First-principles data

* C15 Ir$_2$La: r2SCAN meta-GGA density 15.23 g/cm^3, E$_{compound}$ − E$_{competing}$ phases -116 meV atom⁻¹, cohesive energy 6.83 eV per atom, density of states at the Fermi level 0.31 per eV per atom